Calculated properties

Ni3Co3FeGe [P4mm] by PET-OMat-S (machine-learned potential) (remark: without LO-TO splitting) => ω_max(Γ) 279 cm-1
ScSi2NbO8 [I-4m2], -3.6% biaxial strain in the (110) plane, other dimensions held by PBEsol => m_e* 1.56 m_e
ZrHfCaPbO6 [F-43m] by PBEsol => m_e* 0.37 m_e
ReMoSe3Te [P3m1], at 6 GPa by LDA => DOS within ~0.2 eV of E_F 0.590 states/eV per atom, maximum site-projected spin moment 0.001 μB, spin polarisation near the Fermi level 4.05 %